Simulation summary

According to r2SCAN meta-GGA, Sc₁₂Co₄IrSn (#71) has a volume of 19.5 Å³ per atom.
According to r2SCAN meta-GGA, TlSrPb2SnV3O12 (P-1) has a volume of 16.8 Å³ per atom.
At the r²SCAN+rVV10 level, K2Pt3Ge4 (I4/mmm) shows a bulk modulus of 55 GPa.
At the r2SCAN meta-GGA level, Y₃Cu₂Ga (#164) shows a volume of 21.6 Å³ per atom.
At the r²SCAN+rVV10 level, Li8PbHg4Sn3Te16 (P-4) shows a shear modulus of 10 GPa and a Young's modulus of 27 GPa.
According to r2SCAN meta-GGA, the (112) surface of SmWN3 (Pna21) (remark: may be polar) has a surface energy of 1.66 J/m².
According to r2SCAN meta-GGA, ordered Sc₀.₁Al₀.₉N (#156) has a bulk modulus of 203 GPa.
At the r²SCAN+rVV10 level, KLaTe2 (R-3m) shows a shear modulus of 17 GPa and a Young's modulus of 43 GPa.
At the r2SCAN meta-GGA level, MgHfGe₃O₉ (#148) shows a density of 6.63 g/cm³, an energy above competing phases of 24 meV/atom and a cohesive energy of 5.65 eV/atom.
According to r²SCAN0, Ba7Ca8SnO16 (Pm) has a volume of 17.5 Å³ per atom.
According to r²SCAN+U+rVV10, Ba2VI6 (P21/c) has a volume of 39.3 Å³ per atom.
According to r²SCAN+rVV10, Ca₅Ag₄Mg₅F₂₄ (#14) has a bulk modulus of 80 GPa.